First-principles data

NaCuTe (space group F-43m); r2SCAN+rVV10; net spin moment: 0.00 μB/atom
MnCoAs (space group P4/nmm); GGA-PBE; net spin moment: 0.00 μB/atom